Crystal	Case	Method	Remark	Result
amorphous indium gallium zinc oxide with an atomic ratio of In:Ga:Zn = 3:1:2	O atom (bonded to 2 In and 2 Zn; 3.27 Å from the defect) at interstitial H (charge -1; as a hydroxyl; nearest metals Zn at 2.2 Å, In at 2.5 Å, In at 2.7 Å, Ga at 3.3 Å and Ga at 3.3 Å)	DFT (r2SCAN)	not checked against measurements; a learned potential made the glass; the structure isn't a minimum in HSE06; it may ionize in a larger cell; metals trap two of the electrons, and in HSE06 such forms are almost never as stable as charge +1; includes a lasting rearrangement of the glass; without the cell's charged background, about 0.2 eV higher per unit of positive charge; with the core hole its sign may differ	O 1s binding energy shift in the initial-state approximation, relative to the O mean in the pristine film 0.17 eV; initial-state ΔBE(O 1s) vs. the same atom without the defect 0.03 eV
splitting of surface-bound NH into adsorbed hydrogen and nitrogen atoms on Si-terminated tetragonal MoSi$_{2}$(112)	-	r²SCAN+rVV10//rev-vdW-DF2	the same calculation in rev-vdW-DF2 missed its lab check	E$_{a}$ from the adsorbed reactant 1.37 eV
reduced-density amorphous InGaZnO$_{4}$ (ρ = 5.24 g cm⁻³)	O atom (bonded to 1 In and 3 Zn; 3.18 Å from the defect) at an O vacancy holding two H (charge +2; as one H on metal and a hydroxyl; the missing O was bonded to 2 In and 2 Zn; nearest metals Zn at 1.9 Å, Zn at 2.0 Å, In at 2.3 Å, In at 2.7 Å and Ga at 3.5 Å)	HSE06 on r²SCAN geometries	such values missed their lab check; a learned potential made the glass	nuclear quadrupole coupling constant C_Q of ¹⁷O 2.91 MHz
SiH$_{2}$ adsorption complex on OH-covered amorphous SiO$_{2}$, with 4.1 OH groups/nm²	coverage 0.69 per nm², intact	rev-vdW-DF2//r²SCAN+rVV10	the same calculation in r2SCAN+rVV10 missed its lab check; one small patch, and a learned potential made the glass; the surface is metastable, as it has a lower form; at best metastable, as a reacted form is lower in r2SCAN+rVV10	E$_{ad}$ (negative values indicate attraction to the surface) -1.18 eV
bare Cu(111) slab	C atom (bonded to N, and to 3 Cu of the surface) of intact adsorbed CN, coverage 1.14 per nm²	PBEsol ΔSCF on r²SCAN+rVV10 geometries	not checked against measurements	ΔE$_{B}$(C 1s) relative to C bound to 4 H in CH$_{4}$(g), with the adsorbate-free work function φ added to the Fermi-referenced E$_{B}$ -1.75 eV
(2×1)-reconstructed Si(100) surface with each dimer atom capped by a single H	etch step (*O)2(*SiH)SiH + HCl(g) → (*O)(*SiH)SiHCl + *OH (HCl breaking the Si-O back bond; O inserted in two of its back bonds), 1.18 nm² cell	HSE06-D3(BJ)//r²SCAN+rVV10	r2SCAN+rVV10 missed its lab check on barriers	activation barrier relative to the adsorbed reactants 0.66 eV; transition-state energy minus the sum of the isolated reactant energies 0.34 eV; energy barrier for the reverse reaction 0.48 eV; E$_{a}$,overall (largest value of later-state energy minus earlier-state energy) 0.66 eV
gaseous AlH2F	10 Pa in 100 Pa of N2	unimolecular rate theory on ωB97M(2)//PBE0-D3(BJ)	the same calculation in ωB97M-V missed its lab check on main-group rates	log₁₀ of the overall single-step unimolecular decomposition rate (s⁻¹) at 100 °C -35.0; log₁₀ of the overall single-step unimolecular decomposition rate (s⁻¹) at 200 °C -25.2; log₁₀ of the overall single-step unimolecular decomposition rate (s⁻¹) at 300 °C -18.8; log₁₀ of the overall single-step unimolecular decomposition rate (s⁻¹) at 400 °C -14.3
Al/V co-substituted rutile TiO$_{2}$ (1 Al and 1 V per 16 f.u., each replacing one Ti)	lowest arrangement found, stress-free, space group Cm, the ideal rutile cell's axes a ≤ b	DFT (PBEsol)	not checked against measurements; the cell is polar, so this may be a frozen ferroelectric's response; undoped rutile TiO2 comes out much too soft; includes local shifts around the defects	ionic dipole moment per unit volume from formal charges 10.0 μC/cm²
Ge	Mo$_\text{Ge}$ defect, neutral, 2 unpaired electrons, 1e20 defects/cm³	HSE06 (partly with r²SCAN force constants) + T-matrix and Boltzmann transport	the same calculation in r2SCAN missed its lab check; leaves out scattering by the defect's spin or reorientation; from a small supercell, whose images affect the defect strongly	phonon thermal conductivity at 300 K with the defect's mass mismatch but unchanged force constants 63.9 W m⁻¹ K⁻¹; phonon thermal conductivity at 300 K with defect-induced force-constant changes but no mass difference 44.0 W m⁻¹ K⁻¹
amorphous indium gallium zinc oxide with an atomic ratio of In:Ga:Zn = 2:1:1	O atom (bonded to 2 In, 1 Ga and 1 Zn; 3.94 Å from the defect) at an O vacancy (charge 0; the missing O was bonded to 2 In and 1 Ga; nearest metals Ga at 1.6 Å, In at 1.9 Å, In at 2.6 Å, Zn at 2.7 Å and Zn at 2.9 Å)	HSE06 on r²SCAN geometries	such values missed their lab check; a learned potential made the glass	nuclear quadrupole coupling constant C_Q of ¹⁷O 3.05 MHz
gas-phase dissociative ionization e⁻ + tBu-amd → CH3C(N)NC(CH3)3 + tBu⁺ + 2 e⁻	parent molecule: the neutral radical of the N,N'-di-tert-butylacetamidinato ligand	B2GP-PLYP-D3(BJ)//ωB97X-D3(BJ)	not checked against measurements	minimum energy thermochemically required for the reaction at 0 K 9.49 eV
reaction Ir(EtCp)(CO)2* → Ir(CO)2* + (EtCp)* on Ir(111)	-	rev-vdW-DF2	this method puts whole depositions too far uphill	surface reaction energy ΔE, each adsorbate in its own cell -0.22 eV
free pair of neutral magnesium and iodine atoms	lowest electronic state found, positive if the I end is positive	scalar-relativistic r²SCAN	-	dipole moment with the atoms 0.5 Å apart -0.57 D; dipole moment with the atoms 0.6 Å apart 3.43 D; dipole moment with the atoms 0.7 Å apart 3.11 D; dipole moment with the atoms 0.8 Å apart 3.38 D; dipole moment with the atoms 0.9 Å apart 2.94 D; dipole moment with the atoms 1 Å apart 2.55 D
freestanding (011)-oriented monoclinic HfO$_{2}$ (P21/c) thin film with a thickness of 8 cation layers	with 3 HF taken up on each face per 37 Å² cell	r²SCAN on r²SCAN+rVV10 geometries	not checked against measurements; sensitive to the arrangement of H	magnitude of the vacuum potential step across the slab 0.00 eV
bare tungsten (110) substrate	band of the in-plane vibration of H bonded to three W (mixed with the up-and-down vibration of H bonded to three W; the higher in wavenumber of 2 such; one mode per cell) at the reacting site before the step Cl* + H* → HCl (earlier: HCl dissociates at a bond to H), 1.1 nm² cell	rev-vdW-DF2	such values missed their lab check in r2SCAN+rVV10	harm. freq. 865 cm-1
amorphous In-Ga-Zn oxide (In:Ga:Zn = 4:1:1)	Zn atom (neighbours O at 1.86, 1.86 and 2.01 Å; nearest metal In at 3.02 Å; 2.51 Å from the defect) at an O vacancy (charge +2; the missing O was bonded to 3 In and 1 Zn; nearest metals In at 2.4 Å, In at 2.4 Å, In at 2.5 Å, Zn at 2.5 Å and Zn at 3.2 Å)	HSE06 on r²SCAN geometries	such values missed their lab check; a learned potential made the glass	nuclear quadrupole coupling constant C_Q of ⁶⁷Zn 49.1 MHz; EFG tensor asymmetry 0.76
polar orthorhombic ZrO$_{2}$ (space group Pca2_1) with 6.25% of the cations replaced by Y and 6.25% by Ta	stress-free, one quasi-random Zr28Y2Ta2O64 cell, single domain, axis 1 the long one and 3 along the polarization as counted from fluorite	hybrid DFT (HSE06)	not checked against measurements	C11 337 GPa; C22 396 GPa; C33 388 GPa; C23 129 GPa; C13 98 GPa; C12 129 GPa
reactant complex of the gas-phase reaction Ru(dmbd)(CO)2 + cyclo[NHSiH2NHSiH2] → RuH(cyclo[NSiH2NHSiH2])(dmbd)(CO)2	singlet; second reactant: a molecular model of a silazane ring of two Si; surface modeled: silicon nitride; dmbd: 2,3-dimethylbutadiene	ωB97X-D3(BJ)	a structure keeps a stray imaginary mode	entropy relative to the separated reactants at 298 K and 1 bar -196.7 J/(mol K)
splitting of Ge(OH)$_{3}$-OSiH$_{3}$ (model cluster for the oxide of SiGe) at its Ge–O bond with HF$_{2}$⁻ as the etchant in aqueous medium	3 further explicit waters, etchant at 1 mol/L, an alternative to the lowest path found, associative path	DLPNO-CCSD(T)/CBS//B3LYP-D4 plus ωB97M-V/SMD solvation	this method missed its lab check; the vibrations don't confirm a saddle	Gibbs free energy barrier at 25 °C (largest rise from the reactants or any preceding minimum) 44.4 kJ mol⁻¹
fragmentation of gaseous IrHF$_{2}$⁺ to IrF$_{2}$⁺ and a neutral H atom	-	ωB97M-V//ωB97X-D3(BJ)	not checked against measurements	fragmentation energy at 0 K 2.90 eV
zinc-blende BN	H$_\text{N}$ defect, with the pure elements as reservoirs	rev-vdW-DF2 with HSE06 band edges	not checked against measurements	formation energy (E$_{F}$ = E$_{g}$/2) 7.38 eV; most stable charge state with the Fermi level at midgap 2 e
AlN(0001) with 3/4 ML NH$_{2}$ and 1/4 ML NH$_{3}$ on the top-layer Al atoms	reaction N-H* + HfCp2Cl2 → N-Hf(C5H5)Cl2* + CpH (with that N pulled off the surface, so that the unit has no bond to the surface; HfCp2Cl2 = dichlorobis(cyclopentadienyl)hafnium), 1.00 nm² cell, gas at 10 Pa	transition-state theory on r²SCAN+rVV10	this method missed its lab check on sticking probabilities; a higher saddle may lie on the way; a lower path may exist; a product has no bond to the surface, and might desorb; the polar slab has an unscreened field; with estimated vibrations	log10 of the site-normalised net rate (s⁻¹) at 150 °C, parallel reactions not considered -28.4; log10 of the site-normalised net rate (s⁻¹) at 250 °C, parallel reactions not considered -23.2; log10 of the site-normalised net rate (s⁻¹) at 350 °C, parallel reactions not considered -19.7; log10 of the site-normalised net rate (s⁻¹) at 450 °C, parallel reactions not considered -17.1
on Mo(110), the step SiH$_{3}$OC(CH$_{3}$)(CHC(CH$_{3}$)(O))(a) → acac(a) + SiH$_{3}$(a)	acac: acetylacetonate	optB88-vdW//rev-vdW-DF2	the same calculation in rev-vdW-DF2 missed its lab check; a lower, chelated state may have been missed; it probably has a faster way to split	E$_{a}$ from the adsorbed reactant 0.26 eV
gaseous FeCp(SiH3)(CO)⁻	doublet, anion of: carbonyl(cyclopentadienyl)(silyl)iron	ωB97M-V//ωB97X-D3(BJ)	-	ΔE$_{el}$(doublet → quartet) 0.49 eV
free pair of neutral indium and lutetium atoms	lowest electronic state found, positive if the Lu end is positive	scalar-relativistic r²SCAN	-	dipole moment with the atoms 0.9 Å apart 4.19 D; dipole moment with the atoms 1 Å apart 4.18 D; dipole moment with the atoms 1.1 Å apart 1.51 D; dipole moment with the atoms 1.2 Å apart 2.10 D; dipole moment with the atoms 1.3 Å apart 2.55 D; dipole moment with the atoms 1.4 Å apart 2.77 D
OH-terminated MgO(111) (initial bridging hydroxyl density 13.1 nm⁻²) with HF adsorbed at a coverage of 6.6 nm⁻²	0.92 nm² cell	r²SCAN+rVV10	a rebuilt layer, which a real surface needn't reach	mean Bader charge before modification of surface Mg bonded to 1 F of the added atoms 1.75 e; mean QTAIM (Bader) atomic charge of surface Mg in the modified surface, 1 added F attached 1.75 e; avg. Mg-O back bond length, surface before modification, intact bonds, surface Mg with 1 added F 2.068 Å; avg. Mg-O back bond length, modified surface, intact bonds, surface Mg with 1 added F 2.069 Å
surface decomposition of AlBrI$_{2}$* to AlBrI* + I* on the Al termination of Al$_{3}$Ta(110)	-	harmonic transition-state theory on r²SCAN+rVV10//rev-vdW-DF2	the same calculation in rev-vdW-DF2 missed its lab check on barriers	log10(k$_{f}$/s⁻¹) at 200 °C 8.3; log10(k$_{f}$/s⁻¹) at 300 °C 9.0; log10(k$_{f}$/s⁻¹) at 400 °C 9.5; log10 of the backward rate constant in site⁻¹ s⁻¹ at 300 °C and unit coverages 11.4; common logarithm of the reaction probability per molecule striking the surface from the gas at 300 °C 0.0
splitting of Rh(CH$_{2}$CHCH)(CO)$_{2}$* into co-products Rh(CO)$_{2}$* and CH$_{2}$CHCH* on the (111) face of rhodium	-	rev-vdW-DF2	this method puts whole depositions too far uphill	surface reaction energy ΔE, each adsorbate in its own cell 0.06 eV
oxygen-deficient Al-doped rutile TiO$_{2}$ (2 Ti-site Al and 1 O vacancy in 8 f.u.)	lowest arrangement found, (100) film at -1% biaxial strain, space group P1, the ideal rutile cell's axes	DFT (LDA)	the same calculation in PBEsol on the r2SCAN+rVV10 structure missed its lab check	clamped-ion permittivity ε$_{∞}$,a 5.69; high-frequency dielectric constant along b 5.58; optical permittivity ε$_{∞}$ along c 6.55
gas-phase reaction Ta(NEt)Et3 → Ta(NEt)Et2 + Et	-	CCSD(T)//PBE0-D3(BJ)	-	enthalpy of bond dissociation at 298 K 308.0 kJ mol⁻¹
Ru(0001) (clean surface)	reaction HfCp(NMe2)3 → Hf(C5H5)(NMe2)2* + NMe2* (HfCp(NMe2)3 = (cyclopentadienyl)tris(dimethylamido)hafnium) at a full inhibitor layer of butanal (bound by butanal → C4H7O* + ½ H2; 3.8 per nm²), less one molecule per cell,, 1.57 nm² cell, gas at 10 Pa	transition-state theory on rev-vdW-DF2//r²SCAN+rVV10	not checked against measurements; from a constrained structure, not a true saddle; the inhibitors move aside, over an unknown barrier; the top may be a constrained point on the way into the layer; with estimated vibrations	lg(k/s⁻¹) for the reaction starting from the adsorbed state, 250 °C -2.2
wurtzite Al$_{0.75}$Sc$_{0.25}$N doped with Zr (12.5% of cation sites), charge-compensated by cation vacancies (4.17% of cation sites)	stress-free, one quasi-random Al28Sc12Zr6N48 cell	r²SCAN+rVV10	this method missed its lab check	kt² 22.1 %